First-principles data

Task: estimate the DFT-HSE06 result for F diffusing interstitially in rutile GeO2 (charge state +1) (remark: this method missed its lab check).
Answer: migration energy Em parallel to [1 -1 0] 1.92 eV

Task: estimate the DFT-r2SCAN result for a (100) slab of VSbO5 [C2/c, #15] (terminated by O over O and VSbO).
Answer: outward relaxation of surface O atoms relative to the slab center -0.09 Å

Task: estimate the r2SCAN with HSE06 band edges result for Cl_O in ordered Sr0.25Ca0.75O [Pm-3m, #221] (1b site (0.5, 0.5, 0.5), under growth conditions most favorable to the defect).
Answer: ΔEf(q = +1) with the Fermi energy at the VBM -2.20 eV and ΔEf(q = 0) with the Fermi energy at the VBM 2.79 eV

Q: What does r2SCAN+rVV10 give for neutral V_Nb in Nb2Te3 [C2/m, #12] (4i, frac. coords. 0.17 0 0.38, μ_Nb at the Nb-rich limit)?
A: The formation energy before geometry optimization is 1.87 eV and the net magnetic moment change Δμ is 0.0 μB.

Q: What does DFT-r2SCAN give for a (110) slab of Al21Pd8 [I4_1/a, #88] (terminated by 2 Al (out of 3 Al) over Pd and, on the other side, terminated by Al (out of 3 Al) over Al and Pd)?
A: The surface energy averaged over both terminations is 1.42 J m-2 and the mean direction-averaged surface stress (tensile positive) is 1.4 N/m.

Task: estimate the DFT-HSE06 result for Cl on O's site next to a vacancy of O in α-Al2O3 [R-3c] (remark: the host may rearrange around Cl_O–v_O(-1); the host may rearrange around Cl_O–v_O(-2); a lower state of Cl_O–v_O(-2) may be missing).
Answer: trap level Et − Ev (−/2−) 7.96 eV and trap depth Ec − Et (−/2−) 0.15 eV

Q: What does r2SCAN+rVV10 give for neutral V_F in Sb3O2F5 [P2/c, #13] (4g site at (0.16, 0.23, 0.95), under F-rich conditions)?
A: The formation energy before geometry optimization is 4.84 eV and the net magnetic moment change Δμ is 1 μB.

Task: estimate the PBE0 result for the Al_Sn-N_O complex in rutile SnO2.
Answer: pairing energy for (Al_Sn–N_O) (q = -1) formed from Al_Sn (q = -1) + N_O (q = 0) (positive if bound) 0.07 eV

Q: What does r2SCAN+U give for a (10-1) slab of Sr2Mn3H2P4O16 [P2_1/c, #14] (terminated by O over O and Sr)?
A: The onset of empty surface states below the bulk CB edge is 0.48 eV and the direction-averaged surface stress (tensile positive) is 0.0 N/m.

Q: What does r2SCAN+rVV10 with HSE06 band edges give for Mg_Al in AlK3As2 [P-1, #2] (2i site at (0.43, 0.28, 0.08), under the growth conditions most favorable for the defect) (remark: further charges may be stable)?
A: The defect formation energy at mid-gap is 0.33 eV.

Q: What does DFT-r2SCAN give for the (010) surface of ZnAlON [Pmc21] (ending in Zn over N)?
A: The surface energy σ is 1.75 J m-2.

Task: estimate the r2SCAN+rVV10 result for MnTeS4 [P2/m, #10].
Answer: exfoliation energy 18.6 meV Å⁻², E_exfol/atom 70 meV/atom and single-layer ionisation potential 5.45 eV

Task: estimate the r2SCAN+rVV10 result for a substitutionally disordered alloy of SnxNb1−xSe2 (x = 0.619) [P-3m1, #164].
Answer: E_mix 39.7 meV/atom, interaction parameter Ω 0.505 eV per shared site, net spin magnetic moment per atom 0.03 μB per atom, ρ_calc 5.80 g/cc and unit-cell volume increase over the Vegard value 3.3 %

Task: estimate the r2SCAN+rVV10 with HSE06 band edges result for Sb_i in BiSb3Te6 [R-3m, #166] (Δμ at the growth limit of lowest defect ΔHf) (remark: further charges may be stable).
Answer: ΔEf(q = +3) with the Fermi energy at the VBM 1.07 eV and ΔEf(q = +1) with the Fermi energy at the VBM 1.97 eV

Task: estimate the DFT-r2SCAN result for a neutral Ga vacancy in FeGa5 [I4/mcm] (site 16l at 0.15 0.65 0.15, Ga-rich).
Answer: defect formation enthalpy ΔHf 0.46 eV

Task: estimate the r2SCAN with HSE06 band edges result for Ag_Sc in ScAgS2 [P-3m1, #164] (remark: further charges may be stable).
Answer: trap level Et − Ev (−/2−) 0.79 eV and trap depth Ec − Et (−/2−) 1.14 eV